r2SCAN + SOC predicts that tungsten ditelluride (WTe2) (P-6m2, no. 187) (remark: The undoped crystal's own electrons and holes change the coefficient by 10 μV/K or more up to 10¹⁹ per cm³ at 900 K, and the second set's often at heavier doping and lower temperature too. Those values hang on the gap, and on giving electrons and holes the same relaxation time. r2SCAN usually makes a gap too narrow. HSE06 gives these bands a gap of 0.97 eV) has an a-axis electrical conductivity per relaxation time σ/τ of the undoped material at 600 K of 0.0066 ×10¹⁸ per Ω m s and an a-axis electrical conductivity per relaxation time σ/τ of the undoped material at 900 K of 0.16 ×10¹⁸ per Ω m s.

r²SCAN predicts that Al2Zn3Te6 (R3, no. 146) (remark: signs depend on the cell's orientation) has a SHG tensor component d33 of 49.4 pm/V, a SHG tensor component d31 of -16.8 pm/V, a SHG tensor component d11 of -4.02 pm/V and a SHG tensor component d22 of -0.19 pm/V.

r²SCAN gives HoKS2 (R-3m, no. 166) a temperature derivative of the conduction band minimum energy at 300 K without thermal expansion of -0.17 meV/K, a CBM ZPR (fixed lattice) of -70 meV and a conduction band edge shift at 300 K (fixed lattice) of -99 meV.

r²SCAN predicts that ordered Sc3.5In1.5N (Cmmm, no. 65) has an rms displacement of N along the a axis at 298 K of 0.071 Å, an rms displacement u_rms of N along [010] at T = 298 K of 0.073 Å and a square root of the c-axis mean-square displacement (MSD) of N at 298 K of 0.067 Å.

r2SCAN+rVV10 gives Ga2TeS4 (I4/m, no. 87) a single-axis rms displacement u_rms (Ga, 298 K) of 0.102 Å, a single-axis rms displacement u_rms (Te, 298 K) of 0.104 Å and a single-axis rms displacement u_rms (S, 298 K) of 0.102 Å.

HSE06 + SOC gives conduction electrons in CuBaSb (P6_3/mmc, no. 194) a S (600 K, doping 1e+18 cm⁻³) of 10 uV/K, a S (600 K, doping 1e+19 cm⁻³) of -20 uV/K, a S (600 K, doping 1e+20 cm⁻³) of -157 uV/K and a S (600 K, doping 1e+21 cm⁻³) of -97 uV/K.

r²SCAN gives RuCa4O6 (R-3c, no. 167) (600 K) a 3rd-order/2nd-order force ratio in percent for thermal displacements with classical statistics of 21, a percentage of the inverse lifetime of heat-carrying phonons due to four-phonon collisions of 12 and a coherences' conductivity κC as a percentage of total lattice thermal conductivity of 28.

r2SCAN+U and HSE06 gives Mn9Zn3O16 (P-4m2, no. 115) a static k value of 10.8.